compound, system, method, remark, stretched Ir-C bond length in the TS geometry (bond breaking) [Å], "magnitude of the imaginary vibrational wavenumber at the saddle point, slab kept rigid [cm-1]", total net Bader charge of the adsorbed species in the TS geometry [e], "ZPE correction to E_a,fwd [eV]"
elementary step Ir(cyclo[C(CHCH3)CHCHCHCH])(ads) → Ir(ads) + cyclo[C(CHCH3)CHCHCHCH](ads) on Ir(111) at an N precoverage of 3.9 nm⁻², slab cell with a surface area of 1.03 nm², rev-vdW-DF2, DFT didn't follow the whole path, 2.68, 56, -0.02, -0.04